DFT-r2SCAN run on Co3V2 (I4/mmm) finished: DOS within ~0.2 eV of EF = 0.820 states/eV per atom, spin polarization near EF = -9.38 %, maximum site-projected spin moment = 1.653 Bohr magnetons